First-principles data

| crystal | case | functional | remark | Bader charge of Hf (ground state) [e] | Bader charge of Hf (with the core hole, counting its charge) [e] |
|---|---|---|---|---|---|
| aminated monoclinic HfO2(001), with 3.8 bridging NH2 and 3.8 bridging OH per nm² | surface Hf atom (bonded to 5 O and N, and to Cl of the adsorbate; 1.2 Å below the adsorbate-free surface's top heavy atom) beside the adsorbed product of the step N-H* + HfCl4 → N-HfCl3* + HCl, coverage 0.95 per nm² | r²SCAN on r²SCAN+rVV10 geometries | the surface is metastable, as it has a lower form; the product may have lower forms | 2.57 | 2.69 |